First-principles data

| crystal | space group | method | result |
|---|---|---|---|
| Ca₂PdAg | No. 123 | DFT (r2SCAN) | G 22.0 GPa; Young's modulus of elasticity 57.4 GPa; Poisson's ratio σ 0.30; theoretical density 5.25 g cm⁻³; modulus of hydrostatic compression 48.7 GPa; Ranganathan–Ostoja-Starzewski anisotropy index 0.05 |
| Ti₂₀Se₁₉ | No. 1 | DFT (r2SCAN) | μ_0M_s 0.025 T; spin polarization P at the Fermi energy 9 % |